DFT results

[DFT-r2SCAN] amorphous Ga-Zn-O with Ga:Zn = 2:1, 24 Zn atoms, quenched sample no. 7, free of defects (remark: not checked against measurements; a learned potential made the glass): atom-to-atom spread (1σ) of the initial-state Zn 1s shift = 0.38 eV, lowest Zn 1s binding energy relative to the mean over Zn atoms (initial state) = -0.67 eV, highest initial-state Zn 1s binding energy minus the mean for the same atoms = 0.91 eV